DFT-HSE06 gives a neutral Sc vacancy in ScNb2B6 (P-31m) (54-atom cell) a density of states within about 0.4 eV of the Fermi level of 0.165 states/eV per atom.
DFT (LDA) gives As substituting for Pd in PdNiGe (P4/nmm) (1 in 8) a density of states within about 0.4 eV of the Fermi level of 0.356 states/eV per atom.
AM05 gives a neutral titanium antisite on the magnesium site (TiMg) (site 1 of 2) in Mg4Ta3TiN8 (R-3m) (32-atom simulation cell) a density of states within about 0.4 eV of the Fermi level of 0.297 states/eV per atom.
DFT-r2SCAN gives Ta11TiSn2Pb2 (C2) a density of states within about 0.4 eV of the Fermi level of 0.935 states/eV per atom and an energy of mixing from Ti6SnPb and Ta6SnPb in the F4132 structure of 4.653 meV/atom.